Si8Ti7Zr (space group Pmmm), -1% uniaxial strain along [100] / PBEsol (remark: doubtful) / strain energy 0.462 meV/atom
CGeSi2 (space group Cm), +1% biaxial strain in the (010) plane / PBEsol / strain energy 1.829 meV/atom / half-trace of the in-plane stress tensor (compression negative) 2.032 GPa
Co4GeSi3 (space group R3), +1% uniaxial strain along [11-20] / GFN1-xTB (tight binding) / strain energy 0.705 meV/atom / σ (uniaxial, tension positive) 1.906 GPa
CoNi3 (space group Cmmm), +2% biaxial strain in the (001) plane, other dimensions held / MACE-MPA-0 (machine-learned potential) / strain energy 13.09 meV/atom / half-trace of the in-plane stress tensor (compression negative) 9.054 GPa
HLiS (space group Pmc21), -1% uniaxial strain along [010] / PBEsol / strain energy 0.283 meV/atom / σ (uniaxial, tension positive) -0.449 GPa
GeN4SiZn2 (space group P21), -1% uniaxial strain along [100] / PBE / strain energy 1.000 meV/atom / σ (uniaxial, tension positive) -2.749 GPa
Al2As2GaP (space group P3m1), +2% biaxial strain in the (0001) plane / PET-OMat-S (machine-learned potential) / strain energy 8.650 meV/atom / half-trace of the in-plane stress tensor (compression negative) 2.966 GPa
FPSbTl (space group R3m), -1.5% uniaxial strain along [1-100] / rev-vdW-DF2 / strain energy 0.687 meV/atom / σ (uniaxial, tension positive) -0.651 GPa
K3BiO3 (space group P213), -2.25% biaxial strain in the (111) plane, other dimensions held / PET-OMAD-S+D3(BJ) (machine-learned potential) / strain energy 3.721 meV/atom / half-trace of the in-plane stress tensor (compression negative) -1.475 GPa
CdSSeZn (space group P3m1), -2.4% uniaxial strain along [0001] / PBEsol / strain energy 4.069 meV/atom / σ (uniaxial, tension positive) -2.181 GPa
SeSn2Te (space group R-3m), +4.5% uniaxial strain along [1-100] / LDA / strain energy 10.79 meV/atom / σ (uniaxial, tension positive) 2.692 GPa
B2 AlSc (space group Pm-3m), +2.4% biaxial strain in the (001) plane / PET-OMAD-S (machine-learned potential) / strain energy 4.722 meV/atom / half-trace of the in-plane stress tensor (compression negative) 1.779 GPa